Calculated properties

Calculations on an unsupported (101) nanosheet comprising 8 cationic layers of orthorhombic Pbcn-Hf₀.₅Zr₀.₅O₂ (indexed on a 4.9 × 5.7 × 5.2 Å cell, Hf and Zr in alternate planes, with 2 H2O taken up on each face per 41 Å² cell) with one-shot HSE06 on r²SCAN+rVV10 orbitals and geometries (remark: not checked against measurements) yield an energy of the parent bulk crystal relative to the bulk monoclinic (P21/c) phase of 82.2 meV per cation.

With LDA on r²SCAN+rVV10 geometries, we obtain for a free-standing (101) film of 8 cation layers cut from tetragonal (P42/nmc) HfO2 (indexed on a 3.6 × 3.6 × 5.2 Å cell, with 4 H2O taken up on each face per 45 Å² cell) (remark: not checked against measurements) an energy of the parent bulk crystal relative to the bulk monoclinic (P21/c) phase of 114.6 meV per cation.